gaseous InMe2(tBu), name: (tert-butyl)dimethylindium; ωB97M-V//ωB97X-D3(BJ); C 2p character of the vertically ionized orbital 63 %; H 1s character of the vertically ionized orbital 16 %; In 5p character of the vertically ionized orbital 12 %; RMS radius of the orbital vacated by vertical ionization 2.1 Å
amorphous InGaZnO_x (In/Ga/Zn molar ratio 3/1/1), O atom (bonded to 2 In and 1 Zn; 3.47 Å from the defect) at an O vacancy holding one H (charge -1; as H on metal; the missing O was bonded to 2 In and 1 Zn; nearest metals In at 1.6 Å, In at 2.1 Å, In at 2.2 Å, Zn at 2.6 Å and Zn at 3.1 Å); r²SCAN (remark: such values missed their lab check; a learned potential made the glass; it may ionize in a larger cell; metals trap two of the electrons, and in HSE06 such forms are almost never as stable as charge +1; the sign means little, as η is near 1); NQCC C_Q for ¹⁷O 3.58 MHz; η (EFG) 0.92